r2SCAN run on weberite-type NbGd3O7 [#63] finished: hole mass (along b) = 1.2 m_e, hole mass (along a) = 1.9 m_e, hole mass (along c) = 3.9 m_e
r2SCAN+rVV10 run on NbLiCs2S4 [#2] finished: hole mass (at 8° from b) = 1.1 m_e, hole mass (at 8° from the normal to the bc plane) = 1.4 m_e, hole mass (at 2° from the normal to the ab plane) = 18 m_e
r2SCAN+rVV10 run on AgBaSb [#187] finished: hole mass (in the ab plane) = 0.13 m_e, hole mass (along c) = 0.65 m_e
r2SCAN+rVV10 run on CoS2H [#11] finished: hole mass (along b) = 1.3 m_e, hole mass (at 5° from [10−1]) = 2.0 m_e, hole mass (at 3° from [101]) = 4.7 m_e